Computed values

Calculations on the (2 0 1) facet of scandium cobalt gallium boride Sc$_2$Co$_5$GaB$_2$ (P4/mbm, no. 127) (spin polarisation off) with DFT (PBEsol) yield an E$_{surf}$ of 2.66 J m-2. Calculations on the (0 1 0) facet of lithium molybdenum sulfide Li$_7$Mo$_{12}$S$_{16}$ (P1, no. 1) with DFT (r2SCAN) yield an E$_{surf}$ of 0.51 J m-2. With DFT (r2SCAN), we obtain for the (3 3 1) facet of L21 GeMnRh$_2$ an E$_{surf}$ of 1.70 J m-2. Calculations on the (021) surface of Fe5Co (Cmmm) with DFT (r2SCAN) yield an E$_{surf}$ of 2.76 J m-2.